First-principles data

crystal  space group  case  functional  remark  density of electronic states g(E) within roughly 0.2 eV on either side of the Fermi level [states/eV per atom]
Au3BaGe  -  film, in (100) orientation,, about 12 Å thick (on the ordered crystal's own axes), with Cu for the outermost Au  PBEsol  -  0.428
CuAu3(10-10) slab  P63/mmc, no. 194  9.7 Å film  HSE06  doubtful  0.231
AlAg8(100) slab  I4/mmm, no. 139  17.1 Å film  AM05  doubtful  0.264
Mn4YSi2(110) slab  Cmmm, no. 65  14.7 Å film  PBEsol  -  0.843
SrNiSi  P213  (001) surface, 9.4 Å film  r2SCAN  -  0.622
Ga2PdPtCa  P4/nmm, no. 129  -  HSE06  -  0.363
Zr2HfC3  -  film, in (10-10) orientation,, about 11 Å thick ({211} on the underlying cubic axes), with B for the outermost C  r2SCAN  -  0.235
W2TaZrC4(100) slab  P21/m, no. 11  11.9 Å film  BEEF-vdW  -  0.476